Relaxed structures from a DFT study of these cases:
- an O vacancy with added H near the interface of Al-doped HfO2/SiO2 on Si(001)
- an O vacancy near the interface of Al-doped HfO2/SiO2 on Si(001)

They can include metastable forms and reference structures, such as a clean host or a free molecule. Learned potentials proposed many of the starting structures, and made any amorphous part.

A periodic cell (Al4H5Hf30O129Si122, charge +1), relaxed in r2SCAN:
290
Lattice="10.8885 0 0 0 10.8885 0 1.0586 -0.7859 38.2747" pbc="T T T"
O 2.983 2.77 0.124
Si 9.394 9.164 0.29
Si 1.955 1.531 0.383
Si 6.449 0.739 0.547
Si 9.95 4.214 0.464
Si 1.21 6.473 0.528
Si 7.244 6.893 0.529
Si 4.808 9.901 0.632
Si 4.098 3.826 0.661
Si 0.223 2.573 1.67
Si 0.09 8.096 1.75
Si 8.305 10.743 1.692
Si 5.634 2.549 1.849
Si 8.395 5.329 1.828
Si 2.862 5.397 1.843
Si 5.682 8.087 1.821
Si 2.982 10.813 1.769
Si 9.713 1.231 3.034
Si 7.017 3.949 3.14
Si 1.549 9.432 3.061
Si 1.531 3.941 3.154
Si 4.27 6.742 3.15
Si 9.699 6.722 3.207
Si 7.048 9.394 3.213
Si 4.251 1.256 3.251
Si 0.188 10.781 4.442
Si 8.388 2.59 4.477
Si 0.186 5.323 4.516
Si 5.636 5.332 4.482
Si 2.892 8.088 4.493
Si 5.645 10.761 4.546
Si 2.887 2.623 4.564
Si 8.359 8.043 4.593
Si 1.52 1.236 5.881
Si 7.016 1.252 5.869
Si 4.283 3.986 5.872
Si 9.711 3.961 5.88
Si 1.557 6.693 5.862
Si 6.972 6.67 5.908
Si 4.256 9.412 5.898
Si 9.749 9.427 5.869
Si 8.371 -0.116 7.222
Si 5.639 2.611 7.228
Si 2.925 5.341 7.225
Si 11.081 8.047 7.232
Si 2.891 -0.113 7.258
Si 11.065 2.6 7.252
Si 8.345 5.308 7.263
Si 5.608 8.037 7.261
Si 9.703 1.23 8.61
Si 4.278 1.254 8.608
Si 6.979 3.949 8.628
Si 1.571 3.971 8.584
Si 4.254 6.675 8.631
Si 9.713 6.696 8.614
Si 1.529 9.397 8.617
Si 7.004 9.416 8.585
Si 11.11 5.332 9.948
Si 5.656 -0.115 9.96
Si 11.041 -0.141 9.98
Si 2.913 2.614 9.975
Si 8.333 2.563 9.973
Si 5.619 5.314 9.989
Si 2.883 8.037 9.975
Si 8.335 8.06 9.98
Si 9.739 3.936 11.246
Si 1.54 1.219 11.302
Si 6.962 6.702 11.341
Si 4.281 9.395 11.281
Si 7 1.212 11.393
Si 4.272 3.958 11.376
Si 1.543 6.69 11.375
Si 9.668 9.418 11.389
Si 2.942 -0.134 12.625
Si 11.044 2.566 12.641
Si 8.406 5.312 12.572
Si 5.642 2.586 12.739
Si 2.935 5.347 12.742
Si 5.557 8.052 12.723
Si 11.037 8.051 12.727
Si 8.305 -0.155 12.838
Si 1.527 3.943 13.966
Si 7.053 4.014 13.976
Si 9.653 6.666 14.046
Si 1.593 9.4 14.005
Si 4.264 1.197 14.065
Si 9.711 1.256 14.134
Si 4.252 6.687 14.205
Si 6.876 9.356 14.196
Si 0.576 0.169 15.282
Si 2.713 2.434 15.29
Si 10.866 5.084 15.284
Si 6.162 5.751 15.265
Si 7.827 7.502 15.283
Si 8.598 2.941 15.379
Si 2.985 8.234 15.524
Si 5.214 10.47 15.517
O 1.612 1.32 15.811
O 9.75 4.015 15.816
O 4.097 9.352 15.986
H 3.319 3.068 16.489
O 0.709 5.608 16.643
H 8.201 7.792 16.693
O 11.102 10.289 16.689
O 7.935 2.526 16.826
O 5.973 5.093 16.769
O 5.648 0.294 16.928
O 2.221 7.707 16.903
Si 1.137 6.76 17.672
O 9.99 1.409 18.029
Si 10.598 -0.08 18.108
Si 8.475 1.952 18.23
O 10.698 7.524 18.194
Si 5.521 5.285 18.287
O 3.949 4.93 18.392
Si 6.099 0.03 18.457
O 9.47 9.778 18.599
O 7.522 0.753 18.696
O 6.258 9.334 18.692
O 5.787 6.794 18.756
O 1.73 6.06 19.022
Si 9.698 8.297 19.198
O 0.907 -0.093 19.261
O 6.237 4.24 19.287
O 8.224 7.651 19.318
O 8.504 2.999 19.472
Si 6.621 7.97 19.473
O 5.135 0.696 19.587
Si 2.867 5.062 19.564
O 2.299 3.566 19.965
Si 7.411 3.852 20.303
O 10.389 8.5 20.657
Si 11.452 0.129 20.808
O 8.187 5.197 20.791
O 9.896 0.598 20.913
H 1.342 1.575 20.963
O 3.495 5.594 20.965
O 6.208 8.043 21.027
Si 2.153 2.853 21.396
O 7.231 -0.365 21.52
Hf 5.183 0.935 21.528
O 6.765 3.034 21.58
Si 8.688 0.235 21.916
O 1.17 10.277 22.049
O 3.519 2.28 22.07
Si 8.768 5.889 22.112
O 4.063 10.418 22.118
O 10.44 5.931 22.195
O 1.836 7.83 22.221
O 8.495 7.485 22.309
Al 7.168 8.748 22.28
O 1.152 3.57 22.398
Hf 3.16 6.546 22.636
Hf 10.685 8.194 22.6
O 9.28 9.916 22.92
O 8.454 1.436 22.976
Al 11.359 4.887 23.322
O 8.217 4.977 23.342
O 4.239 7.948 23.406
Hf 2.825 9.609 23.43
O 5.67 1.45 23.496
Hf 7.09 2.916 23.668
O 1.914 5.739 24.005
O 6.738 9.042 23.95
O 0.921 9.012 24.274
O 5.269 3.786 24.394
O 2.69 0.52 24.519
Hf 3.954 2.118 24.468
O 10.059 7.124 24.462
O 10.656 1.125 24.567
Hf 9.042 0.154 24.689
O 10.462 4.335 24.746
O 2.377 3.376 24.945
Hf 5.51 8.153 25.179
Hf 8.752 5.714 25.343
O 6.889 6.461 25.311
O 7.611 3.909 25.442
O 3.898 9.431 25.367
O 7.788 1.46 25.459
Hf 11.415 2.621 25.534
O 4.256 6.343 25.636
Hf 11.006 8.255 25.916
Hf 2.539 5.205 25.994
Hf 5.727 4.877 26.108
O 9.47 9.64 26.065
O 4.369 1.499 26.355
Hf 2.94 -0.103 26.61
O 1.573 1.485 26.82
O 1.305 6.749 26.902
O 3.951 4.177 26.993
O 9.534 7.152 27.038
Hf 8.202 2.631 27.076
O 1.032 4.229 27.123
O 6.416 8.656 27.05
O 1.471 9.351 27.09
O 10.164 2.326 27.216
O 8.828 4.692 27.323
O 6.287 3.335 27.538
O 6.182 5.936 27.886
Hf 8.491 9.218 27.864
O 7.97 0.276 28.136
Hf 10.552 5.57 28.073
O 3.873 9.089 28.151
Hf 4.454 2.482 28.264
O 3.072 0.83 28.549
Hf 1.066 2.493 28.557
Hf 2.047 8.027 28.587
Hf 5.625 7.737 28.718
O 3.583 6.633 28.942
O 10.132 9.443 29.017
O 2.782 3.347 29.204
Hf 7.071 4.735 29.218
O 5.45 0.927 29.34
O 7.989 2.827 29.32
O 7.63 8.195 29.334
O 10.922 4.062 29.496
O 11.545 6.676 29.53
Hf 3.868 -0.526 29.825
O 5.238 3.909 29.812
O 8.934 5.729 29.799
Hf 7.426 1.032 29.885
O 1.894 9.458 30.037
O 11.65 1.362 30.232
Hf 3.607 5.056 30.177
O 5.061 8.716 30.443
O 6.442 6.309 30.465
Hf 10.841 -0.587 30.646
Al 8.091 7.079 30.759
O 8.916 0.123 30.944
Hf 10.924 5.342 31.086
O 1.972 4.94 31.389
O 3.825 0.011 31.696
O 6.584 0.412 31.716
O 4.034 6.2 31.756
Al 1.168 2.07 31.859
O 7.477 8.26 31.989
O 9.447 6.591 32.073
O 10.877 3.419 32.249
O 10.042 9.146 32.215
Hf 5.43 7.655 32.252
O 0.912 7.097 32.493
Si 5.163 0.107 32.556
O 11.404 0.55 32.568
O 2.691 2.462 32.581
Hf 7.922 10.068 32.701
Si 10.351 7.695 32.915
O 7.211 3.464 33.101
O 5.688 9.576 33.136
Hf 2.556 6.061 33.217
O 6.225 6.083 33.226
O 3.54 8.033 33.346
O 5.093 1.453 33.412
O 9.107 1.386 33.486
O 4.601 3.976 33.464
Si 3.882 2.514 33.659
Si 6.125 4.571 33.731
Si 10.935 3.686 33.927
Si 10.632 0.885 33.967
Si 8.252 2.71 34.125
O 1.024 4.912 34.079
O 9.398 3.83 34.441
O 11.376 2.215 34.532
O 10.094 7.963 34.502
O 7.595 -0.466 34.634
O 3.474 -0.422 34.631
Si 3.188 8.883 34.706
O 1.6 8.655 34.937
O 10.604 -0.361 34.967
O 3.409 5.887 34.987
O 3.474 2.131 35.192
O 6.527 4.544 35.278
O 7.505 2.042 35.375
Si 10.993 9.001 35.436
Si 7.065 0.525 35.816
Si 3.859 0.661 35.816
O 3.999 8.23 35.936
O 5.454 0.499 36.093
Si 3.862 6.649 36.327
Si 6.335 4.94 36.815
O 5.272 6.147 36.919
O 10.856 8.88 37.025
O 2.893 0.259 37.067
O 7.817 0.216 37.211
O 7.73 5.423 37.435
H 10.36 2.878 37.517
O 2.769 6.505 37.487
H 5.603 8.804 37.485
O 5.826 3.626 37.574
O 1.236 4.542 38.243
O 9.37 7.206 38.238

A periodic cell (Al4H5Hf30O129Si122, net moment 1 μB), relaxed in r2SCAN:
290
Lattice="10.8885 0 0 0 10.8885 0 1.0586 -0.7859 38.2747" pbc="T T T"
O 3.006 2.793 0.13
Si 9.422 9.189 0.311
Si 1.979 1.558 0.419
Si 9.979 4.254 0.483
Si 1.245 6.502 0.545
Si 6.483 0.767 0.585
Si 7.277 6.922 0.567
Si 4.123 3.849 0.667
Si 4.837 9.938 0.658
Si 0.253 2.616 1.686
Si 8.345 10.779 1.709
Si 3.018 -0.032 1.799
Si 2.899 5.43 1.848
Si 0.129 8.135 1.757
Si 5.714 8.126 1.837
Si 5.667 2.59 1.859
Si 8.437 5.37 1.855
Si 9.745 1.276 3.045
Si 1.579 9.478 3.071
Si 1.565 3.987 3.162
Si 7.046 3.995 3.15
Si 4.3 6.784 3.156
Si 9.741 6.771 3.22
Si 7.084 9.437 3.223
Si 4.288 1.308 3.267
Si 0.225 -0.053 4.445
Si 5.687 -0.073 4.544
Si 8.423 2.643 4.476
Si 0.23 5.377 4.515
Si 5.673 5.388 4.482
Si 2.928 8.14 4.489
Si 2.924 2.68 4.565
Si 8.4 8.096 4.594
Si 1.557 1.296 5.875
Si 7.052 1.312 5.863
Si 4.318 4.048 5.867
Si 9.749 4.021 5.87
Si 7.011 6.731 5.901
Si 1.596 6.752 5.855
Si 4.294 9.472 5.886
Si 9.784 9.487 5.866
Si 2.935 -0.048 7.237
Si 8.411 -0.045 7.205
Si 0.218 2.669 7.234
Si 5.68 2.678 7.208
Si 2.968 5.413 7.209
Si 8.389 5.377 7.243
Si 0.234 8.109 7.212
Si 5.651 8.107 7.242
Si 4.318 1.326 8.582
Si 9.744 1.303 8.587
Si 7.02 4.024 8.598
Si 1.609 4.051 8.559
Si 4.301 6.749 8.606
Si 9.757 6.764 8.593
Si 1.569 9.465 8.585
Si 7.039 9.496 8.562
Si 11.09 -0.067 9.936
Si 5.698 -0.026 9.934
Si 8.378 2.65 9.932
Si 2.954 2.697 9.93
Si 11.156 5.409 9.925
Si 2.929 8.116 9.932
Si 8.382 8.145 9.934
Si 5.67 5.394 9.951
Si 1.577 1.309 11.245
Si 9.781 4.012 11.218
Si 4.306 9.488 11.238
Si 4.316 4.039 11.325
Si 1.599 6.776 11.337
Si 7.016 6.793 11.288
Si 9.714 9.502 11.341
Si 7.047 1.317 11.354
Si 8.462 5.417 12.519
Si 2.976 -0.017 12.567
Si 11.081 2.626 12.598
Si 5.607 8.146 12.638
Si 5.689 2.695 12.696
Si 2.987 5.421 12.691
Si 11.097 8.148 12.671
Si 8.37 -0.041 12.77
Si 1.575 4.001 13.899
Si 7.092 4.148 13.925
Si 1.606 9.547 13.944
Si 4.309 1.299 14.01
Si 9.741 6.752 13.991
Si 9.757 1.337 14.124
Si 4.323 6.774 14.12
Si 6.928 9.479 14.074
Si 2.753 2.511 15.249
Si 10.926 5.13 15.221
Si 6.276 5.941 15.198
Si 7.921 7.669 15.15
Si 0.601 0.254 15.338
Si 8.619 3.052 15.3
Si 3.054 8.361 15.334
Si 5.282 10.563 15.418
O 1.66 1.409 15.808
O 9.79 4.097 15.788
O 4.174 9.431 15.861
H 3.372 3.166 16.429
O 0.86 5.624 16.559
H 8.243 7.999 16.559
O 7.841 2.655 16.694
O 2.237 7.861 16.683
O 6.233 5.483 16.794
O 11.144 10.417 16.779
O 5.704 0.325 16.854
Si 1.173 6.926 17.44
O 10.662 7.621 17.826
O 9.77 1.432 17.912
Si 8.333 2.121 18.131
O 4.045 5.163 18.108
Si 10.513 0.035 18.164
Si 5.61 5.595 18.249
Si 6.002 0.133 18.43
O 7.263 1.101 18.738
O 6.439 9.497 18.72
O 9.467 9.794 18.669
O 1.844 6.424 18.86
O 5.627 7.066 18.905
Si 9.673 8.215 18.949
O 8.2 7.559 18.976
Si 2.865 5.246 19.162
O 8.528 3.273 19.256
O 6.3 4.599 19.307
O 0.679 0.248 19.398
O 4.81 0.539 19.439
O 2.172 3.8 19.521
Si 6.738 8.111 19.455
Si 7.523 4.085 20.212
O 10.35 8.018 20.406
O 3.545 5.308 20.753
O 8.427 5.316 20.807
Si 11.158 0.55 20.937
O 9.541 0.901 20.98
Si 2.809 3.702 21.019
O 6.674 8.191 21.068
O 6.807 0.204 21.336
Hf 4.856 0.781 21.401
H 0.99 1.734 21.434
O 3.727 2.484 21.358
O 6.868 3.231 21.439
Si 8.281 0.446 21.868
O 11.491 10.19 21.918
O 1.894 7.75 22.061
O 1.929 4.237 22.244
Hf 10.845 8.344 22.238
O 3.758 10.269 22.174
Si 9.005 5.7 22.254
O 10.591 5.582 22.545
Al 7.519 8.512 22.514
O 8.765 9.856 22.549
Hf 3.004 6.315 22.599
O 8.84 7.303 22.661
O 8.108 1.356 23.223
O 8.129 4.785 23.286
O 5.256 1.555 23.422
Hf 6.769 2.967 23.419
O 4.172 7.593 23.478
Al 0.765 4.514 23.572
Hf 2.848 9.422 23.66
O 6.869 8.904 24.1
O 1.9 5.805 24.235
O 0.831 8.685 24.219
O 5.103 3.899 24.294
O 10.354 3.768 24.556
Hf 8.563 -0.267 24.673
O 2.659 0.383 24.657
O 10.319 0.618 24.659
O 2.011 3.269 24.71
Hf 3.857 2.178 24.829
Hf 8.71 5.069 25.27
O 6.921 6.148 25.31
Hf 5.534 7.871 25.28
O 7.492 3.377 25.388
O 3.924 9.225 25.415
Hf 11.211 2.124 25.479
O 10.211 6.266 25.692
O 7.58 0.803 25.88
O 4.276 6.208 25.917
Hf 11.019 8.106 26.029
O 9.303 9.279 26.006
Hf 2.461 5.117 26.077
Hf 5.698 4.685 26.156
O 4.462 1.217 26.517
O 3.858 3.706 26.641
Hf 2.979 -0.253 26.734
O 1.632 1.446 26.842
O 1.5 6.706 27.033
O 6.295 8.459 27.043
O 0.938 4.192 27.12
O 1.429 9.262 27.134
Hf 8.061 2.195 27.205
O 10.074 2.179 27.192
O 8.682 4.608 27.341
O 6.249 3.197 27.603
O 9.933 7.59 27.822
O 6.1 5.801 27.914
Hf 10.432 5.598 28.014
Hf 8.69 9.213 28.025
O 3.835 9.046 28.225
O 7.938 0.307 28.343
Hf 4.437 2.329 28.369
Hf 1.014 2.539 28.532
O 3.044 0.739 28.654
Hf 2.042 7.923 28.671
Hf 5.612 7.634 28.762
O 3.617 6.565 29.033
O 2.779 3.368 29.125
O 10.198 9.907 29.068
Hf 7.096 4.656 29.211
O 7.963 2.769 29.431
O 7.631 8.204 29.36
O 5.415 0.871 29.503
O 10.858 4.047 29.477
O 11.628 6.562 29.61
O 8.911 5.703 29.786
Hf 3.839 -0.608 29.947
O 5.226 3.826 29.856
Hf 7.408 1.014 30.096
O 1.87 9.415 30.141
O 11.708 1.467 30.307
Hf 3.619 4.985 30.256
O 6.445 6.268 30.451
O 5.045 8.643 30.499
Hf 10.935 -0.47 30.768
Al 8.079 7.048 30.766
O 8.922 0.153 31.141
Hf 10.933 5.316 31.065
O 1.976 4.83 31.455
O 3.818 -0.092 31.827
O 6.564 0.289 31.849
O 4.044 6.13 31.832
Al 1.21 2.159 31.928
O 7.48 8.228 32.014
O 9.464 6.587 32.053
O 10.094 9.133 32.242
Hf 5.428 7.614 32.3
O 10.879 3.442 32.36
O 0.924 7.032 32.533
O 11.457 0.621 32.643
O 2.754 2.458 32.642
Si 5.15 0.002 32.699
Hf 7.97 10.001 32.779
Si 10.375 7.671 32.92
O 7.271 3.441 33.142
O 6.281 6.047 33.224
Hf 2.558 6.013 33.276
O 5.675 9.469 33.275
O 3.522 7.999 33.367
O 5.118 1.393 33.492
O 4.676 3.931 33.532
O 9.153 1.405 33.597
Si 3.936 2.486 33.728
Si 6.186 4.551 33.763
Si 10.675 0.914 34.047
Si 10.952 3.701 34.036
Si 8.287 2.713 34.209
O 1.066 4.901 34.215
O 10.104 7.951 34.511
O 11.41 2.233 34.642
O 9.417 3.841 34.559
O 7.617 -0.476 34.696
O 3.478 -0.436 34.674
Si 3.203 8.861 34.725
O 10.644 -0.375 34.99
O 3.482 5.866 35.016
O 1.618 8.622 34.968
O 3.504 2.114 35.255
O 6.613 4.574 35.304
O 7.486 2.045 35.427
Si 11.011 8.982 35.451
Si 7.078 0.52 35.865
Si 3.875 0.638 35.869
O 4.039 8.225 35.945
O 5.468 0.464 36.149
Si 3.917 6.648 36.347
Si 6.387 4.954 36.84
O 5.332 6.168 36.944
O 10.876 8.881 37.039
O 2.904 0.247 37.115
O 7.854 0.233 37.249
H 10.38 2.919 37.54
O 7.774 5.422 37.483
O 2.817 6.52 37.501
H 5.624 8.843 37.512
O 5.846 3.637 37.571
O 1.264 4.58 38.255
O 9.392 7.237 38.262

A periodic cell (Al4H5Hf30O129Si122, net moment 1 μB), relaxed in r2SCAN:
290
Lattice="10.8885 0 0 0 10.8885 0 1.0586 -0.7859 38.2747" pbc="T T T"
O 2.987 2.795 0.151
Si 9.407 9.192 0.284
Si 1.968 1.547 0.396
Si 9.959 4.238 0.47
Si 1.227 6.497 0.52
Si 6.466 0.763 0.561
Si 7.26 6.917 0.552
Si 4.821 9.928 0.64
Si 4.114 3.847 0.66
Si 0.233 2.596 1.674
Si 0.106 8.123 1.742
Si 8.321 10.765 1.7
Si 2.878 5.423 1.838
Si 8.414 5.356 1.845
Si 5.693 8.116 1.828
Si 2.997 10.839 1.784
Si 5.646 2.575 1.857
Si 9.722 1.258 3.038
Si 1.544 3.969 3.149
Si 7.026 3.978 3.147
Si 1.558 9.457 3.063
Si 4.278 6.77 3.151
Si 9.719 6.755 3.209
Si 7.06 9.421 3.217
Si 4.264 1.286 3.258
Si 0.197 -0.079 4.445
Si 8.397 2.618 4.479
Si 0.201 5.352 4.513
Si 5.643 5.364 4.484
Si 2.901 8.115 4.493
Si 5.657 10.789 4.548
Si 2.895 2.654 4.563
Si 8.372 8.071 4.593
Si 1.528 1.268 5.879
Si 7.024 1.283 5.869
Si 4.287 4.019 5.871
Si 9.722 3.993 5.875
Si 1.567 6.721 5.86
Si 6.982 6.703 5.906
Si 4.265 9.443 5.894
Si 9.755 9.458 5.87
Si 8.376 -0.083 7.22
Si 5.645 2.644 7.221
Si 11.072 2.634 7.249
Si 2.929 5.372 7.226
Si 11.087 8.074 7.226
Si 2.9 -0.082 7.252
Si 8.354 5.341 7.255
Si 5.616 8.071 7.258
Si 4.283 1.29 8.599
Si 9.707 1.265 8.604
Si 1.571 4.005 8.587
Si 6.987 3.983 8.614
Si 4.26 6.709 8.622
Si 9.719 6.726 8.61
Si 1.533 9.428 8.602
Si 7.005 9.455 8.585
Si 5.657 -0.069 9.96
Si 11.045 -0.111 9.963
Si 2.915 2.644 9.967
Si 8.336 2.602 9.963
Si 5.627 5.346 9.973
Si 11.107 5.363 9.955
Si 2.886 8.072 9.959
Si 8.342 8.097 9.968
Si 1.536 1.245 11.287
Si 9.731 3.965 11.257
Si 6.966 6.74 11.318
Si 4.267 9.441 11.265
Si 7.006 1.264 11.39
Si 4.279 3.99 11.355
Si 1.548 6.731 11.365
Si 9.676 9.455 11.376
Si 2.921 -0.104 12.624
Si 11.043 2.577 12.635
Si 8.393 5.356 12.57
Si 5.64 2.635 12.738
Si 2.943 5.377 12.715
Si 5.556 8.098 12.678
Si 11.048 8.096 12.72
Si 8.32 -0.107 12.818
Si 1.539 3.962 13.929
Si 4.253 1.23 14.041
Si 7.03 4.082 13.991
Si 9.67 6.705 14.025
Si 1.579 9.441 14.034
Si 6.878 9.404 14.136
Si 9.725 1.27 14.153
Si 4.259 6.736 14.153
Si 10.889 5.107 15.243
Si 7.852 7.581 15.232
Si 2.716 2.469 15.283
Si 8.599 2.989 15.328
Si 6.165 5.87 15.261
Si 0.577 0.189 15.37
Si 2.997 8.248 15.504
Si 5.216 10.496 15.465
O 1.615 1.368 15.823
O 9.764 4.048 15.767
O 4.117 9.365 15.944
H 3.337 3.125 16.46
O 0.779 5.591 16.583
H 8.206 7.899 16.638
O 5.665 0.328 16.848
O 7.901 2.6 16.751
O 5.919 5.434 16.819
O 11.174 10.317 16.797
O 2.27 7.688 16.884
Si 1.18 6.73 17.642
O 9.895 1.374 17.946
O 10.714 7.501 18.083
Si 10.562 -0.069 18.196
Si 8.433 2.03 18.163
Si 6.017 0.127 18.419
Si 5.521 5.509 18.366
O 4.041 4.878 18.494
O 7.387 0.943 18.664
O 6.317 9.451 18.68
O 9.462 9.743 18.658
O 1.768 6.007 18.974
O 5.608 7.005 18.965
O 8.191 7.59 19.133
Si 9.693 8.207 19.125
O 6.509 4.6 19.235
O 8.61 3.14 19.323
O 0.754 0.039 19.428
O 4.878 0.695 19.413
Si 6.675 8.111 19.492
Si 2.843 4.947 19.569
O 2.212 3.468 19.861
Si 7.643 4.068 20.211
O 10.369 8.206 20.59
O 8.608 5.273 20.763
Si 11.354 0.726 20.871
O 9.725 1.025 20.961
O 3.443 5.476 20.986
O 6.548 8.315 21.086
O 6.935 0.343 21.235
Si 1.917 2.603 21.229
Hf 4.931 0.83 21.394
O 6.91 3.319 21.456
Si 8.408 0.557 21.786
O 3.333 2.133 21.934
O 0.697 -0.425 22.149
O 2.027 7.89 22.148
O 3.958 10.226 22.072
Si 8.996 5.813 22.216
O 1.077 3.501 22.251
O 8.816 9.953 22.446
Hf 10.887 8.238 22.479
Al 7.509 8.663 22.456
O 10.62 5.941 22.563
Hf 3.216 6.475 22.629
O 8.687 7.36 22.568
H 11.303 0.01 23.013
O 8.269 1.456 23.154
O 5.493 1.528 23.317
O 8.247 4.827 23.266
Hf 6.909 2.992 23.43
Al 11.524 4.637 23.439
O 4.44 7.768 23.445
Hf 3.063 9.435 23.623
O 2.023 5.641 24.018
O 7.008 9.073 24.108
O 1.187 8.754 24.275
O 10.506 0.652 24.432
O 5.151 3.823 24.354
Hf 3.863 2.107 24.463
Hf 8.679 -0.26 24.575
O 2.69 0.398 24.554
O 10.418 3.894 24.6
O 2.201 3.236 24.87
Hf 8.761 5.172 25.283
O 6.979 6.238 25.278
Hf 5.668 7.981 25.272
Hf 11.294 2.184 25.393
O 7.572 3.47 25.372
O 4.097 9.365 25.416
O 10.288 6.355 25.638
O 7.685 0.876 25.747
O 4.337 6.31 25.746
Hf 11.012 8.233 25.925
Hf 2.52 5.155 26.028
Hf 5.721 4.773 26.135
O 9.403 9.508 26.08
O 4.359 1.494 26.326
Hf 3.006 -0.163 26.68
O 1.534 1.393 26.855
O 1.558 6.772 26.95
O 3.932 4.085 26.96
Hf 8.091 2.22 27.127
O 10.082 2.279 27.061
O 1.013 4.259 27.116
O 6.433 8.549 27.059
O 1.505 9.342 27.07
O 8.733 4.744 27.332
O 6.311 3.258 27.554
O 9.971 7.666 27.764
O 6.168 5.896 27.876
Hf 10.512 5.693 27.959
Hf 8.719 9.277 28.024
O 3.902 9.104 28.18
O 7.969 0.379 28.288
Hf 4.465 2.452 28.301
O 3.161 0.787 28.54
Hf 1.01 2.602 28.49
Hf 2.096 7.998 28.582
Hf 5.677 7.705 28.751
O 3.664 6.652 28.994
O 10.236 9.965 29.056
O 2.772 3.342 29.179
Hf 7.156 4.726 29.164
O 8.003 2.84 29.41
O 10.861 4.101 29.437
O 7.678 8.273 29.388
O 5.468 0.959 29.458
O 11.684 6.615 29.558
O 5.246 3.923 29.787
O 8.956 5.772 29.784
Hf 3.899 -0.539 29.884
Hf 7.444 1.084 30.055
O 1.923 9.489 30.075
Hf 3.619 5.046 30.178
O 0.841 1.506 30.267
O 6.483 6.329 30.435
O 5.086 8.712 30.48
Hf 10.984 -0.429 30.739
Al 8.116 7.101 30.762
Hf 10.947 5.373 31.009
O 8.946 0.194 31.112
O 1.987 4.88 31.421
O 3.842 -0.022 31.771
O 6.591 0.352 31.817
O 4.064 6.163 31.78
Al 1.227 2.211 31.88
O 9.501 6.632 32.046
O 7.509 8.262 32.025
O 10.123 9.184 32.228
O 10.888 3.484 32.322
Hf 5.452 7.646 32.261
O 0.966 7.1 32.514
Si 5.172 0.049 32.646
O 11.48 0.674 32.618
O 2.754 2.497 32.636
Hf 7.993 10.052 32.739
Si 10.41 7.721 32.901
O 7.273 3.462 33.136
Hf 2.575 6.037 33.224
O 6.285 6.074 33.214
O 5.682 9.515 33.228
O 3.548 8.014 33.358
O 5.123 1.416 33.484
O 4.679 3.957 33.515
O 9.169 1.432 33.582
Si 3.941 2.512 33.709
Si 6.187 4.576 33.742
Si 10.702 0.957 34.021
Si 10.959 3.745 33.993
Si 8.302 2.74 34.191
O 1.066 4.951 34.176
O 9.424 3.877 34.53
O 10.13 7.995 34.494
O 11.418 2.284 34.621
O 3.498 -0.428 34.664
O 7.63 -0.445 34.673
Si 3.225 8.87 34.714
O 10.685 -0.328 34.98
O 3.476 5.872 34.993
O 1.642 8.649 34.985
O 3.512 2.133 35.243
O 6.591 4.589 35.295
O 7.514 2.073 35.424
Si 11.031 9.023 35.432
Si 7.091 0.545 35.839
Si 3.891 0.656 35.841
O 4.049 8.225 35.943
O 5.482 0.493 36.146
Si 3.901 6.645 36.325
Si 6.365 4.95 36.828
O 5.298 6.149 36.963
O 10.859 8.903 37.026
O 2.918 0.257 37.094
O 7.851 0.241 37.239
H 10.361 2.903 37.53
O 7.752 5.422 37.476
O 2.791 6.516 37.48
H 5.607 8.828 37.497
O 5.846 3.627 37.571
O 1.247 4.564 38.255
O 9.379 7.232 38.257
